- PtSi (platinum silicide) (F-43m): DFT-LDA (remark: doubtful: it includes the strain energy of another functional's geometry) relative energy vs. the Pnma polymorph 372.6 meV/atom